DFT results

Formula	System	Method	Remark	Shift of the vacuum level by the adsorbate (relative to the adsorbate-free surface) [eV]
hydroxylated α-cristobalite SiO<sub>2</sub>(101) (single silanols, 4.9 OH/nm²)	adsorbed product of the step O-MoCl3(OH)* + H2O → O-MoCl2(OH)2* + HCl (earlier: MoCl5 binds at O-H and loses Cl as HCl, then H2O replaces the grafted group's Cl with OH, releasing HCl), coverage 0.61 × 10¹⁴ cm⁻²	r2SCAN on r2SCAN+rVV10 geometries	the product may have lower forms	0.12